Calculated properties

tetragonal NaAgC2 (space group P4/mmm) by r2SCAN -> principal EFG component Vzz at the C site -4.74 ×10²¹ V/m², electric field gradient asymmetry η at the carbon nucleus 0.00
KH2PO4 (space group P21/c) by r2SCAN -> principal EFG component Vzz at the K site 1.71 ×10²¹ V/m², electric field gradient asymmetry η at the potassium nucleus 1, K quadrupolar coupling magnitude 2.49 MHz, K NQR frequency ν_NQR (highest line) 1.44 MHz, principal EFG component Vzz at the P site -2.75 ×10²¹ V/m², electric field gradient asymmetry η at the phosphorus nucleus 0.65
trigonal TlHgScF6 (space group P312) by r2SCAN -> principal EFG component Vzz at the Tl site -0.65 ×10²¹ V/m², electric field gradient asymmetry η at the thallium nucleus 0.00, principal EFG component Vzz at the Sc site 1.11 ×10²¹ V/m², electric field gradient asymmetry η at the scandium nucleus 0.00, Sc quadrupolar coupling magnitude 5.91 MHz, Sc NQR frequency ν_NQR (highest line) 1.27 MHz
Ni2TaGa (space group P63/mmc) by r2SCAN -> principal EFG component Vzz at the Ni site -0.45 ×10²¹ V/m², electric field gradient asymmetry η at the nickel nucleus 0.00, Ni quadrupolar coupling magnitude 1.77 MHz, Ni NQR frequency ν_NQR (highest line) 0.885 MHz, principal EFG component Vzz at the Ta site -22.2 ×10²¹ V/m², electric field gradient asymmetry η at the tantalum nucleus 0.00
tetragonal TaNb6W (space group P4/mmm) by r2SCAN -> principal EFG component Vzz at the Ta site 0.05 ×10²¹ V/m², electric field gradient asymmetry η at the tantalum nucleus 0.00, Ta quadrupolar coupling magnitude 4.19 MHz, Ta NQR frequency ν_NQR (highest line) 0.898 MHz
alpha-Co(dca)2 by r2SCAN -> principal EFG component Vzz at the Co site 12.7 ×10²¹ V/m², electric field gradient asymmetry η at the cobalt nucleus 0.81, Co quadrupolar coupling magnitude 129 MHz, Co NQR frequency ν_NQR (highest line) 25.7 MHz, principal EFG component Vzz at the C site -2.43 ×10²¹ V/m², electric field gradient asymmetry η at the carbon nucleus 0.05
monoclinic AuV2O6 (space group C2/c) by r2SCAN+U -> principal EFG component Vzz at the V site -1.52 ×10²¹ V/m², electric field gradient asymmetry η at the vanadium nucleus 0.99, V quadrupolar coupling magnitude 1.91 MHz, V NQR frequency ν_NQR (highest line) 0.365 MHz
monoclinic C4H8AgNO4S2 (space group P21/c) by r2SCAN+rVV10 -> principal EFG component Vzz at the Ag site -10.9 ×10²¹ V/m², electric field gradient asymmetry η at the silver nucleus 0.54, principal EFG component Vzz at the N site 0.41 ×10²¹ V/m², electric field gradient asymmetry η at the nitrogen nucleus 0.72, N quadrupolar coupling magnitude 0.203 MHz, N NQR frequency ν_NQR (highest line) 0.189 MHz